DFT results

monoclinic PdZrGe (space group No. 11), neutral Pd on the Zr site (next to 5 Ge, 6 Pd and 4 Zr), cell size N_atoms = 36 by r2SCAN+SOC -> density of states within about 0.4 eV of the Fermi level 0.361 states/eV per atom
hexagonal Sc₆YLa (space group No. 187) by HSE -> density of states within about 0.4 eV of the Fermi level 1.331 states/eV per atom, shear modulus (Hill average) 21.70 GPa, Young's modulus (Hill average) 56.46 GPa, elastic constant C11 74.56 GPa, elastic constant C12 36.55 GPa, elastic constant C13 27.79 GPa
triclinic Pt₅LaSb (space group No. 2) by GGA-PBEsol -> density of states within about 0.4 eV of the Fermi level 0.533 states/eV per atom
cubic In₅MgO₈ (space group No. 216) by HSE -> density of states within about 0.4 eV of the Fermi level 0.069 states/eV per atom
tetragonal Rh₅VSc₂B₂ (space group No. 127), Mo dopant on a vanadium site, 1 of 4 replaced by GGA-PBEsol -> density of states within about 0.4 eV of the Fermi level 0.612 states/eV per atom, spin polarisation near the Fermi level 25.12 %, net spin moment of the cell 3.607 μB, largest spin moment on one atom 1.110 μB
hexagonal AgEuP (space group No. 194) by r²SCAN -> density of states within about 0.4 eV of the Fermi level 1.930 states/eV per atom, spin polarisation near the Fermi level 99.16 %, largest spin moment on one atom 6.912 μB
W3MoC4 (space group P-6m2), neutral C vacancy (next to 3 Mo and 3 W), 32-atom cell by r²SCAN -> density of states within about 0.4 eV of the Fermi level 0.218 states/eV per atom
rhombohedral Al₄Pd₂RuLa (space group No. 166), neutral Al on the La site, cell size N_atoms = 32 by rMS-RPBEl -> density of states within about 0.4 eV of the Fermi level 0.427 states/eV per atom